Calculated properties

We ran PBE0-D3(BJ) on the gas-phase reaction As(OMe)3 + H2O → As(OH)(OMe)2 + MeOH (remark: not checked against measurements; the barrier from the reactants' complex may be much higher) and found that its ΔH^‡ at 298 K for one step, referenced to isolated reactants is 91.8 kJ mol⁻¹ and its S(TS) − ΣS(separated reactants) at 298 K and 1 bar, one step is -163 J/(mol K). We ran PBE0-D3(BJ) on the gas-phase reaction Li(Me-amd) + H2O → Li(OH) + HMe-amd (Me-amd: N,N'-dimethylacetamidinato) (remark: not checked against measurements; the saddle lies below the separated products; the reactants first form a complex; the barrier from the reactants' complex may be much higher) and found that its ΔH^‡ at 298 K for one step, referenced to isolated reactants is -72.7 kJ mol⁻¹ and its S(TS) − ΣS(separated reactants) at 298 K and 1 bar, one step is -149 J/(mol K). We ran PBE0-D3(BJ) on the gas-phase reaction InMe2(dmp) + NH3 → InMe(NH2)(dmp) + CH4 (dmp: 3-dimethylaminopropyl) (remark: not checked against measurements; the barrier from the reactants' complex may be much higher) and found that its ΔH^‡ at 298 K for one step, referenced to isolated reactants is 86.8 kJ mol⁻¹ and its S(TS) − ΣS(separated reactants) at 298 K and 1 bar, one step is -149 J/(mol K). When the gas-phase protolysis Ir(MeCp)(cod) + HCOOH → Ir(HCOO)(cod) + MeCpH (MeCpH: 1-methylcyclopentadiene, cod: 1,5-cyclooctadiene) is calculated with r2SCAN-D4//ωB97X-D3(BJ) (remark: the same calculation in ωB97M-V missed its lab check on activation energies; the saddle lies below the separated products; part of the path wasn't followed, so the barrier may be higher), the ΔH‡(298 K) relative to separated reactants on the singlet surface is 71.2 kJ mol⁻¹. We ran r2SCAN-D4//PBE0-D3(BJ) on the gas-phase reaction SbH2(NEt2) → SbH3 + EtN=CHMe (remark: not checked against measurements) and found that its one-step enthalpy of the transition state relative to the reactants at 298 K is 237.7 kJ mol⁻¹. When the gas-phase reaction Si(OtBu)4 + H2O → Si(OH)(OtBu)3 + tBuOH is calculated with r2SCAN-D4//PBE0-D3(BJ) (remark: not checked against measurements; the barrier from the reactants' complex may be much higher), the ΔH^‡ at 298 K for one step, referenced to isolated reactants is 117.8 kJ mol⁻¹. We ran PBE0-D3(BJ) on the gas-phase reaction CH2CHI → C2H2 + HI (remark: the same calculation in ωB97M-V missed its lab check on main-group barriers) and found that its Eyring activation enthalpy at 298 K (single step) is 257.8 kJ mol⁻¹ and its activation entropy of an individual reaction step at 298 K and 1 bar is 23 J/(mol K). When the gas-phase reaction HfCp2Cl2 + SiH3OH → Hf(OSiH3)CpCl2 + CpH (second reactant: a molecular model of a lone silanol, in its smallest model; surface modeled: silica) is calculated with PBE0-D3(BJ)//ωB97X-D3(BJ) (remark: not checked against measurements; part of the path wasn't followed, so the barrier may be higher), the ΔH‡(298 K) relative to separated reactants on the singlet surface is 51.3 kJ mol⁻¹. We ran ωB97M-V//PBE0-D3(BJ) on the gas-phase reaction BCl3 + H2S → BCl2(SH) + HCl (remark: not checked against measurements; the barrier from the reactants' complex may be much higher) and found that its ΔH^‡ at 298 K for one step, referenced to isolated reactants is 88.9 kJ mol⁻¹, its Gibbs free energy of activation at 298 K and 1 bar (one step, relative to separated reactants) is 131 kJ mol⁻¹, its Gibbs free energy of activation at 500 K and 1 bar (one step, relative to separated reactants) is 159 kJ mol⁻¹ and its Gibbs free energy of activation at 700 K and 1 bar (one step, relative to separated reactants) is 187 kJ mol⁻¹. When the gas-phase reaction GeCp2 + H2O → GeCp(OH) + CpH is calculated with PBE0-D3(BJ) (remark: not checked against measurements; the barrier from the reactants' complex may be much higher), the ΔH^‡ at 298 K for one step, referenced to isolated reactants is 42.2 kJ mol⁻¹ and the S(TS) − ΣS(separated reactants) at 298 K and 1 bar, one step is -162 J/(mol K). We ran PBE0-D3(BJ)//ωB97X-D3(BJ) on the gas-phase reaction MoCl5 + cyclo[OSiH2OSiH2] → Mo(OSiH2OSiH2Cl)Cl4 (second reactant: a molecular model of a siloxane ring of two Si; surface modeled: silica) (remark: not checked against measurements) and found that its doublet TS enthalpy relative to isolated reactants (T = 298 K) is -43.7 kJ mol⁻¹. When the gas-phase reaction Cu(acac)2 + H2 → CuH(acac) + Hacac (acac: acetylacetonato) is calculated with ωB97M(2)//PBE0-D3(BJ) (remark: not checked against measurements; the saddle lies below the separated products; oxidative addition wasn't searched), the ΔH^‡ at 298 K for one step, referenced to isolated reactants is 132.5 kJ mol⁻¹. We ran PBE0-D3(BJ)//ωB97X-D3(BJ) on the gas-phase ligand exchange AlF3 + SiH2Cl2 → AlClF2 + SiH2ClF (remark: not checked against measurements; the saddle lies below the separated products) and found that its ΔH‡(298 K) relative to separated reactants on the singlet surface is -19.4 kJ mol⁻¹. We ran CCSD(T)//ωB97X-D3(BJ) on the gas-phase oxidative addition of H2O to Ir(acac) giving IrH(acac)(OH) (acac: acetylacetonate) (remark: the same calculation in ωB97M-V missed its lab check on activation energies; its basis overbinds saddles with such heavy atoms, so the barrier is probably too low) and found that its ΔH‡(298 K) relative to separated reactants on the singlet surface is -62.2 kJ mol⁻¹. We ran PBE0-D3(BJ) on the gas-phase reaction Al(CH3)I2 → AlI + CH3I (remark: the same calculation in ωB97M-V missed its lab check on main-group barriers) and found that its Eyring activation enthalpy at 298 K (single step) is 369.1 kJ mol⁻¹ and its activation entropy of an individual reaction step at 298 K and 1 bar is 13 J/(mol K). We ran r2SCAN-D4//ωB97X-D3(BJ) on the gas-phase reaction HF + SiH3OSiOSiH3 → SiHF(OSiH3)2 (second reactant: a molecular model of a twofold Si, which is a silylene; surface modeled: silica) (remark: not checked against measurements) and found that its ΔH‡(298 K) relative to separated reactants on the singlet surface is 30.0 kJ mol⁻¹. When the gas-phase reaction Ti(NHMe)(OMe)3 → TiH(OMe)3 + HN=CH2 is calculated with ωB97M-V//PBE0-D3(BJ) (remark: not checked against measurements; the saddle lies below the separated products), the one-step enthalpy of the transition state relative to the reactants at 298 K is 182.7 kJ mol⁻¹, the Δ‡G (one step, 298 K, 1 bar) is 194 kJ mol⁻¹, the Δ‡G (one step, 500 K, 1 bar) is 198 kJ mol⁻¹ and the Δ‡G (one step, 700 K, 1 bar) is 201 kJ mol⁻¹. We ran ωB97M(2)//PBE0-D3(BJ) on the gas-phase reaction Al(C2H5)2Cp → AlH(C2H5)Cp + C2H4 (remark: the same calculation in ωB97M-V missed its lab check on main-group barriers) and found that its Eyring activation enthalpy at 298 K (single step) is 164.7 kJ mol⁻¹. When the gas-phase protolysis Si(CH3)3(N(CH3)2) + CH3OH → Si(CH3)2(N(CH3)2)(OCH3) + CH4 is calculated with PW6B95-D3(BJ)//ωB97X-D3(BJ) (remark: the same calculation in ωB97M-V missed its lab check on activation energies), the ΔH‡(298 K) relative to separated reactants on the singlet surface is 173.2 kJ mol⁻¹. We ran PW6B95-D3(BJ)//ωB97X-D3(BJ) on the gas-phase reaction WF6 + Si(OH)(NH2)3 → W(OSi(NH2)3)F5 + HF (second reactant: a molecular model of a silanol on nitride; surface modeled: silicon nitride) (remark: not checked against measurements) and found that its ΔH‡(298 K) relative to separated reactants on the singlet surface is 40.4 kJ mol⁻¹. When the gas-phase reaction TiCl3(OiPr) → TiHCl3 + Me2CO is calculated with ωB97M(2)//PBE0-D3(BJ) (remark: not checked against measurements; the saddle lies below the separated products; a structure keeps a stray imaginary mode), the one-step enthalpy of the transition state relative to the reactants at 298 K is 212.1 kJ mol⁻¹. When the gas-phase reaction VOCl3 + H2O → VOCl2(OH) + HCl is calculated with CCSD(T)//PBE0-D3(BJ) (remark: not checked against measurements; the barrier from the reactants' complex may be much higher), the ΔH^‡ at 298 K for one step, referenced to isolated reactants is 59.7 kJ mol⁻¹. When the vapor-phase oxidative addition (OA) step Ir(CH2CHCH2)(CO)3 + HCl → IrH(CH2CHCH2)Cl(CO)3 is calculated with r2SCAN-D4//ωB97X-D3(BJ) (remark: the same calculation in ωB97M-V missed its lab check on activation energies), the ΔH‡(298 K) relative to separated reactants on the singlet surface is 85.4 kJ mol⁻¹. We ran PBE0-D3(BJ)//ωB97M-V on the gas-phase reaction GaH2(NEt2) → GaH2(NHEt) + C2H4 (remark: not checked against measurements) and found that its one-step enthalpy of the transition state relative to the reactants at 298 K is 290.3 kJ mol⁻¹. When the homogeneous gas reaction in which GeCl4 and SiH2Cl2 swap ligands to yield GeHCl3 and SiHCl3 is calculated with ωB97M-V//ωB97X-D3(BJ) (remark: not checked against measurements), the ΔH‡(298 K) relative to separated reactants on the singlet surface is 167.7 kJ mol⁻¹. When the gas-phase protolysis Pt(acac)2 + N2H4 → Pt(NH2NH)(acac) + Hacac (Hacac: acetylacetone (enol), acac: acetylacetonate) is calculated with r2SCAN-D4//ωB97X-D3(BJ) (remark: the same calculation in ωB97M-V missed its lab check on activation energies; the saddle lies below the separated products), the ΔH‡(298 K) relative to separated reactants on the singlet surface is 63.2 kJ mol⁻¹. We ran ωB97M(2)//PBE0-D3(BJ) on the gas-phase reaction WHCl4 → WCl3 + HCl (remark: not checked against measurements; the products need a change of spin) and found that its one-step enthalpy of the transition state relative to the reactants at 298 K is 178.4 kJ mol⁻¹. We ran PBE0-D3(BJ)//ωB97X-D3(BJ) on the gas-phase oxidative addition of NH3 to Ir(acac) giving IrH(acac)(NH2) (acac: acetylacetonate) (remark: the same calculation in ωB97M-V missed its lab check on activation energies) and found that its ΔH‡(298 K) relative to separated reactants on the singlet surface is -75.6 kJ mol⁻¹. When the gas-phase reaction SiH3Br → SiH2 + HBr is calculated with ωB97M(2)//PBE0-D3(BJ) (remark: not checked against measurements; the saddle lies below the separated products), the one-step enthalpy of the transition state relative to the reactants at 298 K is 296.8 kJ mol⁻¹. We ran PW6B95-D3(BJ)//ωB97X-D3(BJ) on the gas-phase abstraction Rh(cod)Cp + OH → Rh(cyclo[CH2CH2CHCHCH2CHCHCH])Cp + H2O (cod: 1,5-cyclooctadiene) (remark: the same calculation in ωB97M-V missed its lab check on activation energies) and found that its doublet TS enthalpy relative to isolated reactants (T = 298 K) is -6.9 kJ mol⁻¹. When the gas-phase reaction PH2(iBu) → PH3 + Me2C=CH2 is calculated with CCSD(T)//PBE0-D3(BJ) (remark: not checked against measurements), the one-step enthalpy of the transition state relative to the reactants at 298 K is 283.9 kJ mol⁻¹. We ran PBE0-D3(BJ) on the gas-phase reaction Nb(NMe2)5 + NH3 → Nb(NH2)(NMe2)4 + HNMe2 (remark: not checked against measurements; the barrier from the reactants' complex may be much higher) and found that its ΔH^‡ at 298 K for one step, referenced to isolated reactants is 24.0 kJ mol⁻¹ and its S(TS) − ΣS(separated reactants) at 298 K and 1 bar, one step is -167 J/(mol K).